First-principles data

Ag3 Mg1 Zn3 [#176] by DFT-r2SCAN → wavelength of the reflectance dip 480 nm, R$_{min}$ at the reflectivity dip 54 %
Ag1 Ba4 In2 [#139] by DFT-r2SCAN → wavelength of the reflectance dip 500 nm, R$_{min}$ at the reflectivity dip 37 %
Cu1 Ni9 Ti2 [#123] by DFT-r2SCAN → wavelength of the reflectance dip 520 nm, R$_{min}$ at the reflectivity dip 62 %
Co1 Zr2 [#62] by DFT-r2SCAN → wavelength of the reflectance dip 600 nm, R$_{min}$ at the reflectivity dip 52 %
Ge1 Rb1 Sn1 Te3 [#63] by r2SCAN+rVV10 → wavelength of the reflectance dip 720 nm, R$_{min}$ at the reflectivity dip 32 %
Ba2 Pd2 Zn1 [#71] by DFT-r2SCAN → wavelength of the reflectance dip 450 nm, R$_{min}$ at the reflectivity dip 39 %
Hg1 Mo6 S8 [#148] by DFT-r2SCAN → wavelength of the reflectance dip 540 nm, R$_{min}$ at the reflectivity dip 41 %
Ba4AuN [Cmcm] by DFT-r2SCAN → wavelength of the reflectance dip 610 nm, R$_{min}$ at the reflectivity dip 22 %
C2 Hf1 Sc2 [#166] by DFT-r2SCAN → wavelength of the reflectance dip 560 nm, R$_{min}$ at the reflectivity dip 35 %
Al9 Au2 Ca3 [#71] by DFT-r2SCAN → wavelength of the reflectance dip 740 nm, R$_{min}$ at the reflectivity dip 56 %
VMn3Co4 [I4/mmm] by DFT-r2SCAN → wavelength of the reflectance dip 440 nm, R$_{min}$ at the reflectivity dip 54 %
Au3 Ba1 Ga1 [#107] by DFT-r2SCAN → wavelength of the reflectance dip 680 nm, R$_{min}$ at the reflectivity dip 45 %
Ba1 Cu1 Rh1 Sb2 [#129] by DFT-r2SCAN → wavelength of the reflectance dip 550 nm, R$_{min}$ at the reflectivity dip 40 %
Ir4 Ru1 W5 [#123] by DFT-r2SCAN → wavelength of the reflectance dip 580 nm, R$_{min}$ at the reflectivity dip 56 %
Ca1 Mg2 Si2 [#139] by DFT-r2SCAN → wavelength of the reflectance dip 400 nm, R$_{min}$ at the reflectivity dip 43 %
Al3 Sc2 V1 [#166] by DFT-r2SCAN → wavelength of the reflectance dip 660 nm, R$_{min}$ at the reflectivity dip 52 %
Ag1 As2 Y1 [#139] by DFT-r2SCAN → wavelength of the reflectance dip 480 nm, R$_{min}$ at the reflectivity dip 41 %
Mn2 Rh1 V1 [#123] by DFT-r2SCAN → wavelength of the reflectance dip 600 nm, R$_{min}$ at the reflectivity dip 48 %
Mg6 Ni6 Sr1 [#71] by DFT-r2SCAN → wavelength of the reflectance dip 490 nm, R$_{min}$ at the reflectivity dip 45 %
Sr2SnSi2 [Cmmm] by DFT-r2SCAN → wavelength of the reflectance dip 550 nm, R$_{min}$ at the reflectivity dip 38 %
Al1 Au2 In1 La1 [#129] by DFT-r2SCAN → wavelength of the reflectance dip 450 nm, R$_{min}$ at the reflectivity dip 38 %
B2 Ni2 Sr1 [#63] by DFT-r2SCAN → wavelength of the reflectance dip 420 nm, R$_{min}$ at the reflectivity dip 39 %
Sc4Rh2PdAu [R-3m] by DFT-r2SCAN → wavelength of the reflectance dip 480 nm, R$_{min}$ at the reflectivity dip 27 %
La3Rh2IrSn3 [P-62m] by DFT-r2SCAN → wavelength of the reflectance dip 600 nm, R$_{min}$ at the reflectivity dip 46 %